DFT results

Hf4Se3STe4, sheet by HSE06 (remark: doubtful: it includes the strain energy of another functional's geometry) => ΔE_mix vs. isostructural 2D HfSeTe and 2D HfSTe -2.307 meV per atom